{"compound": "Cu(100) with its terrace covered by 1.0 F per nm²", "system": "etch step *CuF + *F → CuF2(g) (the Cu is an adatom, and takes F from the terrace), surface unit cell of 1.01 nm²", "method": "r²SCAN+rVV10", "Cu-F distance at the transition state (a bond that the reaction forms) [Å]": 2.38, "Cu-F distance at the transition state (a bond that the reaction breaks, shorter of two) [Å]": 2.07, "Cu-F distance at the transition state (a bond that the reaction breaks, longer of two) [Å]": 3.12, "lower bound on the transition state's imaginary frequency [cm-1]": 120}